Computed values

| crystal | symmetry | system | functional | result |
|---|---|---|---|---|
| Al₄PSb₃ | R3m | - | r2SCAN meta-GGA | ΔHf -0.31 eV per atom |
| Bi₃S₄ | R-3m | - | rVV10 | lowest zone-centre optic mode frequency (negative when imaginary) 32.28 cm^-1 |
| In₅GaAlP₇ | R3m | (0001)-plane biaxial strain: +2.4%, cell clamped out of plane | r2SCAN meta-GGA | calculated Eg^dir 0.817 eV |
| InYAl | P-62m | - | DFT (PBEsol) | D(E) averaged from about 0.2 eV below to about 0.2 eV above EF 0.665 states/eV per atom |